4H-germanium, (0001) surface plane, slab thickness 6.6 Å, H-passivated by PET-OMAD-S (machine-learned potential) → E_surf with the bulk solid and H2 molecules as reference states 0.268 J/m2
hexagonal diamond silicon (P6_3/mmc), (11-20) surface plane, slab thickness 7.7 Å, H-passivated by GGA-PBEsol → E_surf with the bulk solid and H2 molecules as reference states 0.196 J/m2
ordered Sn0.5Ge0.5 (P6_3mc), (10-10) surface plane, slab thickness 3.7 Å, H-passivated by GGA-PBEsol → E_surf with the bulk solid and H2 molecules as reference states 0.346 J/m2
ordered Si0.5Ge0.5 (Pmma), (1 0 0) surface plane, slab thickness 5.9 Å, H-passivated by GGA-PBEsol → E_surf with the bulk solid and H2 molecules as reference states 0.260 J/m2
4H-silicon carbide, (10-10) surface plane, slab thickness 10.7 Å, H-passivated by RPBE+D3 (remark: doubtful: it includes the strain energy of another functional's geometry) → E_surf with the bulk solid and H2 molecules as reference states 0.210 J/m2